At the r²SCAN level, trigonal In2Ag2MgBa (space group P-3m1) shows a formation energy of -0.34 eV per atom.

At the GGA-PBEsol level, rhombohedral SnCaSe2 (space group R-3m) shows a lowest optical phonon at the zone centre (negative if imaginary) of 66.75 cm⁻¹.

At the HSE level, orthorhombic VCu2RbS4 (space group Ama2) (sheared by +2.25% between the [100] and [010] axes) shows a lowest optical phonon at the zone centre (negative if imaginary) of 38.76 cm⁻¹.

At the vdW-DF2 level, trigonal MoTiSi2C4 (space group P3m1) shows a formation energy of -0.01 eV per atom.